DFT results

Ca₂P₂Se₆ [P2₁/c, #14] was studied in r2SCAN, on the structure from r2SCAN, where its optical relative permittivity at the r²SCAN level equals 6.13.

Within r2SCAN, on the structure from r2SCANh, Tl2P2S6 [Immm] is found to have an optical relative permittivity at the r²SCAN level of 5.29.

Sr₂BC₂N₂(CN) [Cm, #8] was studied in r2SCAN, on the structure from r2SCAN, where its optical relative permittivity at the r²SCAN level equals 4.90.

chalcopyrite AgAlTe₂ was studied in r2SCAN, on the structure from r2SCAN+rVV10, where its optical relative permittivity at the r²SCAN level equals 7.62.

zinc-blende BP [F-43m, #216] was studied in r2SCAN, on the structure from r2SCAN, where its optical relative permittivity at the r²SCAN level equals 8.74. Experimentally, BP (F-43m) has an electronic permittivity of 8.2 (zinc-blende).

Within r2SCAN, on the structure from r2SCAN, CuB5S4 [I-4] is found to have an optical relative permittivity at the r²SCAN level of 8.78.

Within r2SCAN, on the structure from r2SCANh, T2-MgAl₂C₂ is found to have an optical relative permittivity at the r²SCAN level of 7.25.

CsSO₃F [Ima2, #46] was studied in r2SCAN, on the structure from HSE06, where its optical relative permittivity at the r²SCAN level equals 2.10.

LuCu5S4 [C2/c] was studied in r2SCAN, on the structure from r2SCAN, where its optical relative permittivity at the r²SCAN level equals 9.23.

Within r2SCAN, on the structure from r2SCAN+D4, Bi₂O₂S [Pnma, #62] is found to have an optical relative permittivity at the r²SCAN level of 9.42.

Within r2SCAN, on the structure from r2SCAN, zinc-blende GaP [F-43m, #216] is found to have an optical relative permittivity at the r²SCAN level of 9.36. As measured, it has an electronic permittivity of 8.998 (single crystal, 300 K, infrared optical measurement).

Within r2SCAN, on the structure from r2SCAN, Be2PtS3 [P-4m2] is found to have an optical relative permittivity at the r²SCAN level of 7.05.